Simulation summary

## cadmium iridium oxide CdIr2O6 [P-31m, No. 162]
r²SCAN results
me*: 3.70 m_e

## Ca2SiS4 [Pnma]
r²SCAN results
me*: 1.10 m_e

## Bi2CuSbO6 [P2_1/c, No. 14]
r²SCAN results
me*: 0.90 m_e

## PtSiS [P213]
r²SCAN results
me*: 1.40 m_e

## lithium actinium tantalum sulfide LiAc2TaS6 [R-3, No. 148]
r²SCAN results
me*: 0.87 m_e

## LiBeInBr4 [P21/m]
r2SCAN+rVV10 results
me*: 1.00 m_e

## Eu6TeO12 [R-3]
r²SCAN results
me*: 9.60 m_e

## Rb2HgBrCl3 [Immm, No. 71]
r2SCAN+rVV10 results
me*: 0.60 m_e

## Dion–Jacobson layered perovskite rubidium calcium tantalate
r²SCAN results
me*: 0.44 m_e

## C4H6ClCuN10 [P2/c, No. 13]
r2SCAN+rVV10 results
me*: 9.10 m_e

## bismuth aluminum oxide BiAlO3 [R-3, No. 148]
r2SCAN+rVV10 results
me*: 1.00 m_e

## C12H12BIN2O3 [P-1, No. 2]
r2SCAN+rVV10 results
me*: 3.60 m_e

## potassium lutetium double molybdate (KLuMo2O8) [P-3m1, No. 164]
r²SCAN results
me*: 1.90 m_e

## cesium rubidium rhodium chloride Cs2RbRhCl6 [Fm-3m, No. 225]
r2SCAN+rVV10 results
me*: 1.20 m_e

## yttrium uranium oxide Y3UO7 [Cmcm, No. 63]
r2SCAN+U results
me*: 4.20 m_e

## RbGaPH [P3m1, No. 156]
r²SCAN results
me*: 0.18 m_e

## potassium thallium iodide K4TlI5 [I4/m, No. 87]
r2SCAN+rVV10 results
me*: 0.48 m_e

## titanium vanadium oxide Ti2VO6 [Pnnm, No. 58]
r2SCAN+U results
me*: 3.40 m_e

## rubidium sodium gallium iodide Rb2NaGaI4 [P2/m, No. 10]
r2SCAN+rVV10 results
me*: 0.59 m_e

## bismuth zinc chromium oxide Bi2ZnCrO6 [Cm, No. 8]
r2SCAN+U results
me*: 7.40 m_e

## calcium tellurate (CaTeO4) [P2/c, No. 13]
r²SCAN results
me*: 0.57 m_e

## YScSi4CN6 [P6_3mc, No. 186]
r²SCAN results
me*: 1.20 m_e

## Sr2LaNbO6 [C2/m]
r²SCAN results
me*: 1.10 m_e

## MgMnCrS4 [C2/c]
r²SCAN results
me*: 0.43 m_e

## sodium telluride NaTe3 [P-3c1, No. 165]
r2SCAN+rVV10 results
me*: 0.20 m_e

## calcium copper oxide CaCu2O4 [I4_1/a, No. 88]
r²SCAN results
me*: 2.60 m_e

## CsBiGeTe3 [P21/m]
r2SCAN+rVV10 results
me*: 0.31 m_e

## C24H20Mn3N10O10 [P-1, No. 2]
r2SCAN+rVV10 results
me*: 7.10 m_e

## ytterbium magnesium nickel hydride YbMgNiH4 [P2_13, No. 198]
r²SCAN results
me*: 1.40 m_e

## NH4SmHP3O10 [P-1]
r2SCAN+rVV10 results
me*: 0.54 m_e

## LiSr2Co2N3 [C2/c]
r²SCAN results
me*: 3.30 m_e

## Sr4SCl6 [P4_2/nmc, No. 137]
r2SCAN+rVV10 results
me*: 0.44 m_e